Computed values

B2O6SrTi (R-3), T = 600 K / r2SCAN meta-GGA / frequency at which the normalised accumulated lattice thermal conductivity for 100 nm crystallites reaches 50% 84 cm^-1 / frequency at which the normalised accumulated lattice thermal conductivity for 100 nm crystallites reaches 90% 374 cm^-1